DFT results

| crystal | space group | method | result |
|---|---|---|---|
| Ti₂Cu₂In | P4/mbm | r²SCAN | electron occupation of the 3d subshell per titanium atom 3.0; DOS-weighted average of E − EF over occupied Ti 3d states -1.84 eV; electron occupation of the 3d subshell per copper atom 9.6; DOS-weighted average of E − EF over occupied Cu 3d states -3.81 eV; electron occupation of the 5s subshell per indium atom 1.2; DOS-weighted average of E − EF over occupied In 5s states -6.48 eV |
| K₄ZnO₃ | P-1 | r²SCAN | effective mass of electrons 0.45 m0 |
| cesium hydrogen selenide (CsSeH) | P2₁/m | r2SCAN+rVV10 | electron density-of-states effective mass 0.58 m0; CB effective density of states at 300 K 1.1e+19 per cm³; CB1–CB2 separation 0.37 eV; valence-band hole effective mass 1.2 m0; DOS effective mass m*_DOS (holes) 2.3 m0; valence-band effective DOS at 300 K 8.5e+19 per cm³ |
| Rb₂NaSbCl₆ | P2₁/c | r2SCAN+rVV10 | ⟨V_Bader⟩(Rb) 28.5 Å³; ⟨V_Bader⟩(Na) 8.9 Å³; ⟨V_Bader⟩(Sb) 18.1 Å³; ⟨V_Bader⟩(Cl) 34.4 Å³ |